DFT results

Calculations on Br<sub>2</sub>NNb (space group P2<sub>1</sub>/m) with r2SCAN+rVV10 yield a V/N of 23.1 Å³/atom.
Calculations on H<sub>3</sub>Mo<sub>2</sub> (space group P-3m1) with r2SCAN meta-GGA yield a V/N of 7.7 Å³/atom.
With HSE06+D3, we obtain for CuSH (space group P-3m1) a V/N of 13.9 Å³/atom.
With r2SCAN+rVV10, we obtain for Cl<sub>6</sub>Cs<sub>2</sub>TlY (space group Fm-3m) a V/N of 35.5 Å³/atom.
With r2SCAN+rVV10, we obtain for As<sub>3</sub>In<sub>2</sub>Rb<sub>3</sub> (space group P-62m) a V/N of 34.6 Å³/atom.
Calculations on NaPtSi (space group Pnma) with r2SCAN+rVV10 yield a V/N of 16.8 Å³/atom.
Calculations on CaIn<sub>4</sub>Mg (space group P4/mmm) with r2SCAN meta-GGA yield a V/N of 24.8 Å³/atom.
Calculations on Cl<sub>2</sub>HLi (space group R-3m) with r2SCAN meta-GGA yield a V/N of 18.1 Å³/atom.